First-principles data

IrCuAl4(100) (I422), 12.2 Å film
functional: DFT (PBE)
surface energy σ: 1.48 J/m^2